First-principles data

| Formula | Symmetry | Functional | Remark | Result | measured |
|---|---|---|---|---|---|
| Mo1 N3 Y1 | C2/c | HSE06 | - | theoretical minimum direct band gap 3.20 eV | - |
| tetragonal CoGa3(100) grown on cubic CdSe(110), coincidence cell 2 | - | r2SCAN+rVV10 | this method failed a lab check: work of separation | work of separation W_sep 1.05 J m⁻² | - |
| orthorhombic BaAu2P4(001) grown on cubic GaAs(110) | - | r2SCAN+rVV10 | - | shortest film–substrate distance 2.35 Å | - |
| cubic Cu2O(110) grown on cubic PbS(110) | - | r2SCAN+rVV10 | - | work of separation W_sep 1.58 J m⁻²; shortest film–substrate distance 2.12 Å; dipole-induced potential shift at the interface 0.321 eV | - |
| P63/mmc Hf(0001) on P4mm BaTiO3(100) | - | r2SCAN+rVV10 | this method failed a lab check: work of separation | work of separation W_sep 3.18 J m⁻² | - |
| CdS(10-10)/TiN interface | - | r²SCAN | - | interface energy 0.656 J m⁻² | - |
| Pm-3m BaNbO3(100) on P-6m2 InSe(0001) | - | r2SCAN+rVV10 with HSE06 band edges | this method failed a lab check: a barrier's change between two metals on one substrate | n-type SBH -0.225 eV; p-type SBH 1.33 eV | - |
| cubic Pd(100) grown on cubic BaO(100), coincidence cell 2 | - | r2SCAN+rVV10 | this method failed a lab check: work of separation | work of separation W_sep 1.22 J m⁻² | - |
| P4/nmm BiOI(001) on I41/amd ZrSiO4(110) | - | r2SCAN+rVV10 | - | work of separation W_sep 0.194 J m⁻²; shortest film–substrate distance 3.28 Å; dipole-induced potential shift at the interface 0.0221 eV | - |
| cubic CsCl(110) grown on cubic Si(111), coincidence cell 2 | - | r2SCAN+rVV10 | - | shortest film–substrate distance 2.19 Å | - |
| rhombohedral RbErO2(10-14) grown on cubic InP(110) | - | r2SCAN+rVV10 | - | work of separation W_sep 0.570 J m⁻²; shortest film–substrate distance 2.11 Å; dipole-induced potential shift at the interface -2.12 eV | - |
| trigonal Pr2O3(0001) grown on tetragonal BaTiO3(110), coincidence cell 3 | - | r2SCAN+rVV10 | - | work of separation W_sep 1.54 J m⁻²; shortest film–substrate distance 1.89 Å; dipole-induced potential shift at the interface -0.917 eV | - |
| tetragonal LuPO4(100) grown on hexagonal WSe2(0001) | - | r2SCAN+rVV10 | - | work of separation W_sep 0.362 J m⁻²; shortest film–substrate distance 3.06 Å; dipole-induced potential shift at the interface 0.192 eV | - |
| In0.125Ga0.875As0.625Sb0.375/GaAsSb (Sb fraction 0.4375) on GaAs0.5625Sb0.4375(110) | - | HSE06 + spin-orbit coupling | - | band offset CBM(GaAs0.5625Sb0.4375) − CBM(In0.125Ga0.875As0.625Sb0.375) 0.0820 eV; band offset VBM(In0.125Ga0.875As0.625Sb0.375) − VBM(GaAs0.5625Sb0.4375) 0.0224 eV; theoretical band gap of In0.125Ga0.875As0.625Sb0.375 0.643 eV; theoretical band gap of GaAs0.5625Sb0.4375 0.747 eV | - |
| cubic BaSnO3(100) grown on cubic CdS(100), coincidence cell 2 | - | r2SCAN+rVV10 | - | work of separation W_sep 1.33 J m⁻²; shortest film–substrate distance 2.32 Å; dipole-induced potential shift at the interface -0.282 eV | - |
| cubic Mo3Ge(100) grown on rhombohedral ScBO3(10-14) | - | r2SCAN+rVV10 | - | shortest film–substrate distance 2.17 Å; dipole-induced potential shift at the interface 0.801 eV | - |
| tetragonal La2BiO2(103) grown on cubic SnTe(110) | - | r2SCAN+rVV10 | - | shortest film–substrate distance 2.27 Å; dipole-induced potential shift at the interface -1.10 eV | - |
| monoclinic Nb2Se(001) grown on cubic Cu(110) | - | r2SCAN+rVV10 | - | work of separation W_sep 1.85 J m⁻²; shortest film–substrate distance 2.31 Å; contact potential difference Φ(Nb2Se) − Φ(Cu) -0.880 eV | - |
| rhombohedral KYS2(0001) grown on tetragonal TbPO4(100) | - | r2SCAN+rVV10 | - | work of separation W_sep 0.212 J m⁻²; shortest film–substrate distance 2.84 Å; dipole-induced potential shift at the interface -0.550 eV | - |
| cubic Co2FeGa(100) grown on cubic BaNbO3(100), coincidence cell 2 | - | r2SCAN+rVV10 | - | work of separation W_sep 3.97 J m⁻²; shortest film–substrate distance 1.93 Å; contact potential difference Φ(Co2FeGa) − Φ(BaNbO3) 1.73 eV | - |
| cubic Ar(111) grown on rhombohedral GaGeTe(0001) | - | r2SCAN+rVV10 with HSE06 band edges | - | band offset VBM(Ar) − VBM(GaGeTe) -6.35 eV; band offset CBM(Ar) − CBM(GaGeTe) 3.26 eV | - |
| Pd(001) bonded to CaF2(110) | - | r2SCAN+rVV10 | this method failed a lab check: a work of adhesion's change between two substrates | work of separation W_sep 0.690 J m⁻²; interfacial work of adhesion (bounded above by 2γ of the metal) 0.690 J m⁻²; wetting angle 132 deg | - |
| Fd-3m NdPt2(111) on P-3m1 CaZn2As2(0001) | - | r2SCAN+rVV10 | this method failed a lab check: work of separation | work of separation W_sep 2.05 J m⁻² | - |
| A15 Nb3Sb | - | r²SCAN | - | ρ_calc 9.03 g/cm^3; signed distance to the hull of all other phases (positive above) -140 meV per atom; cohesive energy of the solid 5.82 eV atom⁻¹; DOS(EF) 0.33 per eV per atom | density 9.126 g/cm³ (β-W) |